DFT results

Li₅Sr₂Pd₅ (space group Pmmm, #47), silicon interstitial
functional: DFT-r2SCAN
total magnetic moment of the cell with one extra Si atom relative to the pristine cell: 0.00 μB

Sc₂GeSe (space group I4₁/amd, #141)
functional: r²SCAN+rVV10
shear modulus of elasticity: 56 GPa
Young's modulus (Y): 138 GPa

Sc₃IrSi₃ (space group Pnma, #62)
functional: DFT-r2SCAN
total magnetic moment per atom: 0.00 μB/atom

ScCu₃ (space group Pm3̄m, #221)
functional: DFT-r2SCAN
volume per atom: 14.3 Å^3/atom

Sr₈Sb₅I (space group I4̄, #82), neutral strontium monovacancy
functional: r²SCAN+rVV10
change in net spin moment caused by a single vacancy: 0.79 μB

NaTaWO₆ (space group Imma, #74)
functional: DFT-r2SCAN
mass per unit volume: 5.81 g/cc
decomposition energy (negative if stable): 42 meV/atom
cohesive energy of the solid: 6.39 eV atom⁻¹

Sc5C2Br9 (space group P-1)
functional: DFT-r2SCAN
formation energy: -1.62 eV atom⁻¹

Fe₃₁Pd₃₂Si (space group I4/mmm, #139)
functional: DFT-r2SCAN
volume per atom: 13.7 Å^3/atom

Mg₁₇GaAl₁₁(110) slab (space group Cm, #8)
functional: DFT-r2SCAN
molecular NH₃ adsorption energy (DFT, r2SCAN): -0.92 eV

ScAu2In (space group Fm-3m)
functional: DFT-r2SCAN
mass per unit volume: 12.02 g/cc
decomposition energy (negative if stable): 17 meV/atom
cohesive energy of the solid: 4.00 eV atom⁻¹
DOS at EF: 0.43 per eV per atom

Ag₂MgGeS₄(110) slab (space group I4̄, #82)
functional: the study of adsorption in HSE06 (starting from r²SCAN+rVV10's structures)
CO adsorption energy (HSE06): -0.56 eV

Ba2CuScO4 (space group P4/mmm)
functional: r²SCAN+rVV10
formation energy: -2.85 eV atom⁻¹

SrPd₂Pt₃(213̄0) slab (space group P6/mmm, #191)
functional: DFT-PBEsol
electron work function: 4.06 eV

ThOSe (space group P4/nmm, #129)
functional: r²SCAN+D4
formation energy: -3.27 eV atom⁻¹

Sr₈Ta₁₅PO₄₈ (space group P1, #1)
functional: r²SCANh
calculated VBM–CBM gap: 4.39 eV

ScCo₃Si₂ (space group P6/mmm, #191)
functional: DFT-r2SCAN
bulk modulus K: 195 GPa

MgTiN₂ (space group R3̄m, #166)
functional: an optimally tuned hybrid (PBE-based)
calculated difference between the minimum direct gap and the fundamental gap with the optimally tuned hybrid functional: 1.20 eV
tuned fraction of short-range exact exchange: 14.9 %
Wannier spread Ω of the orbital used for tuning: 1.75 Å²

NiPt₃Ga(010) slab (space group Cmcm, #63)
functional: RPA, on RPBE's structures
hydrogen adsorption energy in the random phase approximation: -0.56 eV

LaCu₄Ag (space group Cmmm, #65)
functional: DFT-r2SCAN
formation energy: -0.13 eV atom⁻¹

LuAg8Zn16Al7O32 (space group I-42m)
functional: r²SCANh
volume per atom: 12.3 Å^3/atom

Ga₁₆WTe₈Se₃₁ (space group Cm, #8)
functional: HSEsol
calculated VBM–CBM gap: 1.25 eV

Zr₂Co₃Si₅(010) slab (space group Ibam, #72)
functional: DFT-r2SCAN
surface energy σ: 1.82 J/m²

L12 Ni₃Ge (space group Pm3̄m, #221)
functional: DFT-r2SCAN
remark: the magnetic order is undecided
maximum local magnetic moment: 0.05 μB
μ_0M_s: 0.03 T
FM stabilisation energy against the most favourable competing order: 0.0 meV per magnetic atom

La₁₅BiGa₁₆O₄₈ (space group R32, #155)
functional: DFT-HSE06
formation energy: -2.71 eV atom⁻¹

LaNiZn (space group P6̄2m, #189)
functional: DFT-r2SCAN
bulk modulus K: 74 GPa

Sc8ReAu2 (space group C2/m)
functional: DFT-r2SCAN
mass per unit volume: 6.67 g/cc
decomposition energy (negative if stable): 7 meV/atom
cohesive energy of the solid: 4.65 eV atom⁻¹
DOS at EF: 0.86 per eV per atom

Na₂Cu₃Ge₄O₁₂ (space group P1̄, #2)
functional: DFT-r2SCAN
remark: with most of the surface rearranged
elongation of the crystal's equilibrium form: 1.06
equilibrium crystal shape (ECS) flatness: 1.376
average surface energy of the equilibrium crystal shape: 0.86 J/m²
formation energy ΔEf for a 5 nm crystallite: -1.454 eV atom⁻¹

Li₂BaAs(100) slab (space group P4/nmm, #129)
functional: r²SCAN+rVV10
electron work function: 2.28 eV

SrIrGa₃(110) slab (space group Cmcm, #63)
functional: DFT-r2SCAN
electron work function: 3.65 eV

Pd₄Au₃Ga(116) slab (space group I4/mmm, #139)
functional: DFT-r2SCAN
electron work function: 4.99 eV

wurtzite-derived Zn₃WN₄
functional: the study of doping limits (r²SCAN, against HSE06's band edges)
n-type doping limit (E_CBM − EF): 0.49 eV
p-type doping limit above the VBM: 0.94 eV
larger of the n-type and p-type doping limits: 0.94 eV

Y₈As₃S₄ (space group C2/m, #12)
functional: DFT-r2SCAN
total magnetic moment per atom: 0.00 μB/atom